First-principles data

- hydrogen-covered silicon (001)-2×1 surface with its in-plane lattice parameter changed by −1.5%, reaction Si3H8(g) + H* → SiH3* + Si2H6(g) (exchange with a surface group; the molecule's Si atom gives one of its own H atoms to the leaving group, and takes the surface's) at a surface Si atom, 2.29 nm² cell: r2SCAN+rVV10 lower bound on ν_imag at the transition state 46 cm-1
- α-cristobalite SiO2(101) with 4.9 single silanols per nm², etch step (*O)3SiH + HF(g) + H2O(g) → (*O)3SiF + H2(g) + H2O(g) (HF replacing H, with H2O as the proton's relay), 1.63 nm² cell: r2SCAN+rVV10 (remark: so low a frequency is only rough) lower bound on the magnitude of the TS imaginary frequency 147 cm-1